DFT results

CaSnTe2 (R-3m)
functional: r2SCAN+rVV10
bulk modulus: 43 GPa

Cu₉Mn₃Sb₇Sc₂ (P-6, #174)
functional: PBEsol+DMFT at 600 K with a fixed double counting
magnetic ions' share of the states at the poorer edge of the gap by DMFT, taken as 0 if there is no gap or a wide band sets it: 0.00 %
mean lasting moment of the Mn atoms by DMFT: 3.75 μB

MgAl2Te4 (I-4)
functional: r²SCAN
volume: 32.9 Å³/atom

Ga₂GeO₅ (Pnnm, #58)
functional: the RPA on formation and cohesion (on r2SCAN's orbitals)
cohesive energy by the RPA: 4.73 eV per atom
formation energy by the RPA: -2.03 eV per atom

(0001) Al₂CoF₉ surface (P-3m1, #164)
functional: r²SCAN
remark: may be polar
surface energy: 0.88 J/m2

BaCdFSb (P4/nmm, #129)
functional: AFQMC on cohesion (with the RPA's size correction)
cohesive energy by AFQMC: 3.654 eV per atom
share of the cohesive energy that comes from correlation: 39 %

MgP₂Sn (I-42d, #122)
functional: the RPA on a second structure type (on r2SCAN's orbitals)
relative energy of the α-NaFeO2-type form by the RPA: 187 meV per atom
absolute RPA energy difference from the α-NaFeO2-type form: 187 meV per atom

Ca₂PbSnTe₄ (R-3m, #166)
functional: r²SCAN
density: 5.69 g/cm³
energy above competing phases: 37 meV/atom
cohesive energy: 3.53 eV/atom